First-principles data

We ran GGA-PBEsol on the (001) surface of BaTiO3 [P21/m] (18.9 Å film) and found that its surface energy per unit area is 0.38 J/m2.
We ran SevenNet-0 (machine-learned potential) on S at the O position (S$_\text{O}$) in Sc$_{3}$GaO [Pm-3m] (1 out of 7) and found that its substitutional energy is 3.80 eV.
When BaSrLa$_{2}$Co$_{4}$O$_{10}$ [I4/mmm] is calculated with HSE (remark: doubtful: it includes the strain energy of another functional's geometry), the energy relative to the composition-weighted average of BaLaCo$_{2}$O$_{5}$ and SrLaCo$_{2}$O$_{5}$ in their P4/mmm forms is -11.89 meV atom⁻¹.
We ran r²SCAN on Sn at the Sb position (Sn$_\text{Sb}$) in NiAs-type CoSb (1 out of 16) and found that its density of electronic states g(E) within roughly 0.4 eV on either side of the Fermi level is 0.669 states/eV per atom.
We ran r²SCAN on Hf2Se3 [Cc] and found that its unit cell dimension a is 11.17 Å, its lattice parameter b is 6.446 Å and its length of lattice vector c is 13.08 Å.
We ran vdW-DF2 on the Mg$_{2}$PdSn$_{2}$ (001) surface [I4$_{1}$/amd] (4.9-Å-thick slab) (remark: doubtful) and found that its density of electronic states g(E) within roughly 0.2 eV on either side of the Fermi level is 0.658 states/eV per atom.
We ran MGGAC on a (100) film of CaRuCuSi2 (about 8 Å thick, with La for the outermost Ca) and found that its electron work function is 3.71 eV.
When the AgCu$_{3}$In (001) surface [P-1] (12.1-Å-thick slab) is calculated with GGA-PBEsol, the mean NN distance is 2.559 Å, the slab thickness between the outermost nuclei is 10.96 Å and the shortest interatomic distance d$_{min}$ is 2.403 Å.
When Ir at the Ru position (Ir$_\text{Ru}$) in CaRuO$_{4}$ [I4$_{1}$/amd] (1 out of 8) is calculated with GGA-PBEsol (remark: doubtful: two programs disagree under PBEsol), the substitutional energy is 1.82 eV.
We ran r²SCAN+SOC on Si substituting for Ga in MgZrGa2 [P4/mmm] (1 in 16) and found that its density of electronic states g(E) within roughly 0.4 eV on either side of the Fermi level is 0.317 states/eV per atom.
When the (101) surface of Hf4GeSi [P4/mcc] (10.2 Å film) is calculated with r²SCAN, the density of electronic states g(E) within roughly 0.2 eV on either side of the Fermi level is 0.549 states/eV per atom.
When the (010) surface of Ti3B4 [Immm] (6.5 Å film) is calculated with r²SCAN, the mean NN distance is 1.981 Å, the slab thickness between the outermost nuclei is 4.897 Å and the shortest interatomic distance d$_{min}$ is 1.748 Å.
We ran r²SCAN on a neutral vacancy on the Ac sublattice (V$_\text{Ac}$) in AcZn$_{2}$PN$_{4}$ [I-42m] (32 atoms per supercell, pure elements as reference) and found that its formation energy E$_{f}$ is 7.85 eV.
We ran BEEF-vdW on Cd at the Au position (Cd$_\text{Au}$) in Y$_{3}$AuZn$_{2}$ [P-3m1] (1 out of 6) and found that its density of electronic states g(E) within roughly 0.4 eV on either side of the Fermi level is 0.881 states/eV per atom.
We ran GGA-PBEsol on a (001) film of Mg2Pd2Ga3 (about 12 Å thick (on the ordered crystal's own axes)) and found that its electron work function is 4.08 eV.
We ran r²SCAN on Au$_{6}$InSb [Pmm2] and found that its density of electronic states g(E) within roughly 0.4 eV on either side of the Fermi level is 0.269 states/eV per atom.
We ran vdW-DF2 on Fr$_{6}$Ga$_{8}$Sn [Cm] (widely separated impurity pair) (remark: doubtful: it includes the strain energy of another functional's geometry) and found that its pairwise interaction energy ΔE$_{int}$ (positive = repulsive) is -0.268 eV.
When the AgF$_{2}$ (100) surface [I4/mcm] (8.3-Å-thick slab) is calculated with HSE (remark: doubtful: it includes the strain energy of another functional's geometry), the surface energy per unit area is 0.17 J/m2.
We ran GGA-PBEsol on a neutral vacancy on the Sc sublattice (V$_\text{Sc}$) (3-fold site) in Sc$_{3}$C$_{2}$ [P-3m1] (35-atom simulation cell) and found that its density of electronic states g(E) within roughly 0.4 eV on either side of the Fermi level is 0.495 states/eV per atom.
We ran HSE on the neutral As self-interstitial (As$_\text{i}$) in InGa$_{3}$N$_{2}$As$_{2}$ [Pm] (32 atoms per supercell, pure elements as reference) (remark: doubtful: it includes the strain energy of another functional's geometry) and found that its formation energy E$_{f}$ is 1.61 eV.
When the (010) surface of SrAu2SiSe4 [I222] (11.6 Å film) is calculated with GW (G0W0@PBEsol), the calculated band gap is 2.65 eV.
When Cu$_{3}$VS$_{3}$Se [R3m] is calculated with r²SCANh, the calculated largest gap near E$_{F}$ is 1.762 eV and the calculated energy gap between occupied and unoccupied states is 1.762 eV.
When the (101) surface of LaY5Al4 [P4/mmm] (10.5 Å film) is calculated with GGA-PBEsol, the surface energy per unit area is 1.33 J/m2.
We ran GGA-PBEsol on Mn at the Co position (Mn$_\text{Co}$) in Ta$_{2}$CrCo$_{3}$ [R-3m] (1 out of 12) and found that its substitutional energy is -0.10 eV.